Simulation summary

At the HSE06 level, CuAgAs2O4 (P1) shows a computed E<sub>g</sub> of 3.38 eV.
According to HISS, the (110) Cs1 Se3 V1 surface (No. 20) (12.9 Å slab) has a computed E<sub>g</sub> of 0.00 eV.
According to HSE06, the (101) Ag2 In1 Y3 surface (No. 123) (13.7 Å slab) has a computed E<sub>g</sub> of 0.00 eV.
At the HSE06 level, Ga3 Ge1 Ta4 V4 (No. 10) shows a computed E<sub>g</sub> of 0.00 eV.
According to PBEsol, chalcopyrite cadmium silicon arsenide (No. 122) has a computed E<sub>g</sub> of 0.59 eV. As measured, it has a band gap of 1.55 eV (chalcopyrite).
According to LDA, the (110) surface of TiCo3Al2 (P4/mmm) (4.1 Å film) has a computed E<sub>g</sub> of 0.00 eV.
At the r2SCAN level, the (100) Al1 Mg2 Na1 Se4 surface (No. 121) (6.3 Å slab) shows a computed E<sub>g</sub> of 2.12 eV.
At the HSE06 level, a (110) film of WMoGe4 (about 9 Å thick, with V for the outermost Mo) shows a computed E<sub>g</sub> of 0.00 eV.
According to HSEsol, the (110) Ni3 Pt2 surface (No. 139) (5.7 Å slab) has a computed E<sub>g</sub> of 0.00 eV.
According to PBEsol, the (100) B1 Pt2 Rh1 surface (No. 59) (6.9 Å slab) has a computed E<sub>g</sub> of 0.00 eV.
According to PBEsol+DMFT, the (0001) Co3 Mn1 surface (No. 166) (9.9 Å slab) has a computed E<sub>g</sub> of 0.00 eV.
According to HISS+SOC, the (11-20) Cd1 Mg1 Se1 Te1 surface (No. 160) (11.0 Å slab) has a computed E<sub>g</sub> of 2.66 eV.
At the N12 level, the (110) Al4 Ir1 Ni2 Rh1 surface (No. 123) (6.2 Å slab) shows a computed E<sub>g</sub> of 0.00 eV.
According to PBEsol, the (110) Bi2 O7 Si2 surface (No. 12) (16.7 Å slab) has a computed E<sub>g</sub> of 2.51 eV.
According to HSE12, a two-dimensional (2D) nanosheet of Te8 Ti3 V1 (No. 166) (number of layers: 2) has a computed E<sub>g</sub> of 0.00 eV.
According to r2SCAN+rVV10, the (010) Al1 Ga1 S2 Se1 surface (No. 8) (9.3 Å slab) (remark: doubtful: the cells may differ in a second way, such as a distortion that only some of them made, so their differences needn't come from the stated change) has a computed E<sub>g</sub> of 2.50 eV.
At the HSE06 level, Ba1 N4 W1 Zr1 (No. 11) shows a computed E<sub>g</sub> of 2.86 eV.
At the optB86b-vdW level, As1 La1 Pd1 (No. 63) shows a computed E<sub>g</sub> of 0.00 eV.
According to r2SCAN, the (001) Cu5 Zn6 surface (No. 71) (11.3 Å slab) has a computed E<sub>g</sub> of 0.00 eV.
According to HSE06, ferric arsenate (FeAsO<sub>4</sub>) (No. 31) (remark: not the ground state; doubtful: the k-points may have missed a band edge, or a crossing of bands) has a computed E<sub>g</sub> of 3.10 eV.
At the HSE06 level, the (001) Co1 O4 V1 surface (No. 12) (11.8 Å slab) shows a computed E<sub>g</sub> of 2.56 eV.
According to LDA, Mo2RuTe4 (P-1) (remark: doubtful: the gap is so narrow that the bands may be crossed or inverted) has a computed E<sub>g</sub> of 0.14 eV.
At the HSE06 level, the (101) As1 Hf4 Ir1 surface (No. 124) (8.4 Å slab) shows a computed E<sub>g</sub> of 0.00 eV.
According to r2SCAN+SOC, the (010) In1 Pt2 Sr2 surface (No. 15) (8.9 Å slab) has a computed E<sub>g</sub> of 0.00 eV.